First-principles data

With GGA-PBEsol, we obtain for ZrSiC2 (No. 186) (biaxial ε∥ = -0.75%, (0001) plane) a volume of 13.0 Å^3/atom.

Calculations on BaTiAs2O8 (C2/m) with HSE12+SOC yield a calculated minimum vertical band gap of 5.012 eV.

With GGA-PBEsol, we obtain for ordered Mg0.25Cd0.25Zn0.5S (No. 160) (-1.2% uniaxial deformation along [11-20]) (remark: without LO-TO splitting) a highest phonon wavenumber at q = 0 (without LO–TO splitting) of 379 1/cm.

Calculations on MnCd2I2Cl4 (No. 12) with optB86b-vdW yield a maximum local spin moment of 4.401 μB.

With TASK, we obtain for ordered K2.5Rb0.5TeF (No. 139) a reciprocal of the direction-averaged inverse hole effective mass of 1.011 m₀.

Calculations on ordered Sn0.4Ge0.6Se0.2Te0.8 (No. 160) (biaxial ε∥ = -2.4%, (11-20) plane) with r²SCAN+rVV10 yield an elastic strain energy of 8.905 meV per atom and an average of the two in-plane principal stresses (tension taken as positive) of -2.247 GPa.

With r2SCAN meta-GGA, we obtain for CdNiCoMn (No. 216) (remark: without LO-TO splitting) a highest phonon wavenumber at q = 0 (without LO–TO splitting) of 235 1/cm.

Calculations on B2 CoGa (Pm-3m) (+3% biaxial strain in the (111) plane) with HSE06 hybrid DFT yield a softest optical mode frequency at q = 0 (negative if unstable) of 196.9 1/cm.

With B3LYP, we obtain for strontium chromate (No. 141) (at the lattice parameters of CaCrO4) a calculated minimum vertical band gap of 3.990 eV.

With SevenNet-l3i5 (machine-learned potential), we obtain for open-framework Si (Si24) (Cmcm) (-1.6% uniaxial strain along [010]) an elastic strain energy of 2.151 meV per atom and a tension-positive uniaxial stress of -1.945 GPa.

With r²SCAN+rVV10, we obtain for Pt8Mn (No. 139) a near-Fermi-level density of states (DOS, window half-width ≈ 0.2 eV) of 0.929 states/eV per atom, a spin polarization near the Fermi level of 15.65 % and a maximum local spin moment of 4.099 μB.

With HSE06 hybrid DFT, we obtain for Bi4Al3GaO12 (P-1) a mass density of 8.916 g/cm³, a ⟨dNN⟩ of 2.006 Å, a unit-cell edge length a of 5.334 Å, a unit cell dimension b of 5.429 Å, a c-axis lattice parameter of 7.580 Å and an average Bi-site bond length (8 nearest neighbors) of 2.496 Å.